Computed values

[r2SCAN + one-dimensional multiphonon theory with HSE06 coupling] monoclinic hafnia, W_Hf-Si_Hf pair, M_tot = 1 μ_B at q = -1, M_tot = 2 μ_B at q = -2, metastable state at q = -1 (remark: may be a broken-symmetry spin state; the carrier changes its orbital on the way; other routes probably dominate; such values missed their lab check badly, and real capture can be far faster): direct multiphonon electron capture cross-section at 300 K, charge state -1 = 1.2e-20 cm²
[r2SCAN-D4/SMD//B3LYP-D4] aqueous-phase Hf–O bond scission in the cluster model Hf(OH)3–OY(OH)2(H2O) of doped or mixed HfO2 by a HF + H3O⁺ etchant, 1 M pre-complexed etchant, +3 explicit H2O, new metal-ligand bond forms first (remark: this method missed its lab check; the metal has fewer neighbors than in many solids, so may react far more easily than its film; the metal may hold too few waters; ωB97M-V's barriers on metals are below measured ones; forms with a further bridge, which can be much lower, were left out): Gibbs free energy of activation ΔG‡ at 25 °C for the greatest climb from the reactants or any previously reached minimum = 44.7 kJ mol⁻¹, log10 of the pseudo-first-order Eyring rate constant per bond in s⁻¹ at 25 °C and 1 mol/L preassociated etchant = 5.0
[ωB97M-V/C-PCM//B3LYP-D4 with no outer waters and a literature proton hydration energy] the aqueous half-reaction [Cu(C6H5O)(H2O)5]⁺ + e⁻ ⇌ [Cu(C6H5O)(H2O)] + 4 H2O, ligand, in any protonation state: phenolate (remark: the same calculation in ωB97M-V/SMD missed its lab check): E⁰ vs. standard hydrogen electrode = 0.68 V
[optB88-vdW//rev-vdW-DF2] Ir(cod)(Cp)* + O* → Ir(cyclo-CCH2CH2CHCHCH2CH2CH)(Cp)* + OH* step on Ir(211), cod: 1,5-cyclooctadiene (remark: this method puts whole depositions too far uphill; an adsorbate's ring lies on the surface, and has nearly left its metal): reaction energy relative to isolated adsorbed species, without coadsorbate interactions = -0.96 eV
[TASK on r2SCAN geometries] F-43m phase of InAs with Sn-for-As substitution at 6.25% of the As positions (doping level 1.1×10²¹ cm⁻³), ordered doping with neutral centers, lattice parameters constrained to undoped r2SCAN+rVV10 values, excluding spin-orbit coupling (remark: the same calculation in HSE06 missed its lab check): theoretical E_g(charged) − E_g(neutral) for the undoped host with as many holes in jellium = 0.024 eV, increase in the optical gap ΔE_g,opt (undoped host, equal hole density in jellium) = 0.595 eV, optical effective mass of the undoped host with the same number of holes in a jellium background = 0.490 m₀, unscreened ħω_p (undoped host, same hole concentration in jellium) = 1.77 eV
[B3LYP-D4/C-PCM] transition state in the aqueous oxidation of the Si-Si bond of SiH(OSiH3)(SiH3)-SiH3 (a cluster model of silicon's native oxide) by H2O2 with HCl, 3 further explicit waters, etchant at 1 mol/L, its parts already together, one-step oxidation; at this point: 2 Si-O bonds form, Si-Si breaks, O-O breaks and 2 H transfers: length of the Si–Si bond to the leaving group = 2.398 Å, imaginary frequency magnitude = 373 1/cm, length of the partially formed Si-O bond = 1.861 Å, angle between the forming bond and the leaving-group bond = 79 °
[a mean-field microkinetic model on optB88-vdW//rev-vdW-DF2 (worse than guessing on published processes)] thermal ALD of CuAl2 on Al/Cu-terminated θ-CuAl2(101) from Cu(dmap)2, then AlCl3, then H2, doses: 10 Pa for 2 s then 100 Pa for 10 s then 100 Pa for 10 s, with 5 s purges, dmap: 1-dimethylamino-2-propoxide (remark: this model missed its lab check; the precursor already loosens a ligand as it lands; the model has no sink for the precursor's carbon, so any that stays limits growth; saturation is unsure, as dense layers rebuild the surface; no growth of CuAl2, with solid C favoured; that may be false, as this functional puts deposition too far uphill): net Al loading per cycle at T = 100 °C = 0.00 atoms/nm², net Cu loading per cycle at T = 100 °C = 0.00 atoms/nm²
[spin-polarized r2SCAN+rVV10 on geometries relaxed without spin] short-circuited NiAl/PbZr0.5Ti0.5O3/NiAl (001) heterostructure with Ni-terminated NiAl and with PbZr0.5Ti0.5O3 in the tetragonal P4mm phase, 16 cation planes thick, ending in (Zr,Ti)O2 below and PbO above, ordered alloy, CsCl-type NiAl strained to fit the film, abrupt single-domain model, at the top electrode (remark: the same calculation in r2SCAN+rVV10 missed its lab check; carriers spilled into the film in r2SCAN+rVV10, so barriers and fields reflect a pinned band edge, not the interface; includes any change in the interface's bonding): n-type SBH difference between polarization states (away from minus toward the electrode) = 0.93 eV
[PBEsol + Landauer transport] Ti substituting for Co at the Σ5 (310)[001] symmetric tilt grain boundary in fluorite CoSi2, 1.12 solute atoms per nm² (remark: the same calculation in r2SCAN missed its lab check on pure metals' clean boundaries; a lower structure may exist; a lower, rearranged form isn't counted; may not be converged): increase in resistance-area product over the clean boundary = 0.17 fΩ m², RA = 2.40 fΩ m², 1 − T̄ (T̄ = mean electron transmission probability) = 66.0 %, Landauer conductance per unit area = 0.2750 ×10¹⁵ S/m²
[optB88-vdW//rev-vdW-DF2] the reaction MoO2Br2* → MoO2Br* + Br* on Mo(321) precovered with 6.3 Br per nm², 1.11 nm² cell (remark: the same calculation in rev-vdW-DF2 missed its lab check on clean surfaces' barriers; the saddle has no imaginary mode on a rigid slab; the layer rearranges into a higher form than its reference, and a lower one may exist; the clean surface's value is doubtful): transition-state energy relative to that on the clean surface, both referenced to the gas phase = 3.22 eV
[r2SCAN on HSE06 geometries] 4H-SiC (P63mc), Cl on C's site next to vanadium (V, which isn't a vacancy) on Si's site, 4H polytype, charge +3, spin 1/2, on the quasi-cubic site of C and the quasi-cubic site of Si, about Cs symmetry, nucleus: C with 3 Si at 1.86 to 1.87 Å and 1 V at 1.95 Å, 1.95 Å from the atom with the most spin, mean of 2 alike (remark: in a test radical the isotropic part was over 25% off the all-electron value): ¹³C Fermi contact term a = -9.11 MHz, ¹³C anisotropic hyperfine parameter b (A∥ = a + 2b) = 3.41 MHz
[r²SCAN] interstitial C near the interfaces of SiO2 on 4H-SiC(0001) and (000-1), amorphous SiO2 on 4H-SiC(000-1) (C face), interface no. 2, 4.5 Å from the interface into the SiO2, coordinated by 1 O + 1 Si at q = +2 and by 1 O + 2 Si at q = -2 (remark: one site in one model; includes a wider rearrangement of the stack; not converged with the cell's size; the same calculation in HSE06 missed its lab check): effective Hubbard correlation energy U of the defect at charge +1 = 0.75 eV
[HSE06 on r2SCAN geometries] amorphous In-Ga-Zn-O (In:Ga:Zn = 1:3:2), O atom (bonded to 1 In, 1 Ga and 1 Zn; to 1 In, 1 Ga and 2 Zn without the defect; 3.02 Å from the defect) at an O vacancy with one H 2.5 Å away (charge -1; as H on metal; the missing O was bonded to 2 In, 1 Ga and 1 Zn; the metals nearest to the vacant site are In at 1.8 Å, In at 1.9 Å, Ga at 2.3 Å, Zn at 2.5 Å and Zn at 3.7 Å) (remark: such values missed their lab check; a learned potential made the glass; metals trap two of the electrons, and in HSE06 such forms are almost never as stable as charge +1): C_Q(¹⁷O) = 4.06 MHz
[r²SCAN] amorphous In-Ga-Zn-O (In:Ga:Zn = 3:2:1), O atom (bonded to 2 In, 1 Ga and 1 Zn; 3.01 Å from the defect) at an O vacancy holding one H (charge -1; as H on metal; the missing O was bonded to 2 In and 1 Ga; nearest metals Ga at 1.7 Å, In at 1.8 Å, In at 2.2 Å, Ga at 3.1 Å and Ga at 3.4 Å) (remark: such values missed their lab check; a learned potential made the glass; it may ionize in a larger cell; metals trap two of the electrons, and in HSE06 such forms are almost never as stable as charge +1): C_Q(¹⁷O) = -2.72 MHz, η (EFG) = 0.62
[r2SCAN+rVV10] zero-bias MIM junction of FE HfO2(001) (Pca2_1) with Mo(110) on both sides, 8 cation planes thick, bcc Mo strained to fit the film, abrupt single-domain model, polarization counted from cubic fluorite, with 1/2 H added for each outermost cation at its top interface, polarized away from the top interface (remark: the same calculation in HSE06 missed its lab check): Schottky barrier for electrons Φ_Bn (P away from the contact) = 1.82 eV, φ_Bn at the interface where P points from the film into the electrode = 2.37 eV, hole injection barrier at the electrode from which the polarization points away = 3.17 eV, hole Schottky barrier height with polarization pointing toward the interface = 2.61 eV
[r²SCAN] amorphous In-Ga-Zn-O (In:Ga:Zn = 4:1:1), O atom (bonded to 2 Ga and 1 Zn at 1.85 to 1.86 Å), quenched sample no. 7, free of defects (remark: such values missed their lab check; a learned potential made the glass): C_Q(¹⁷O) = 4.90 MHz, η (EFG) = 0.69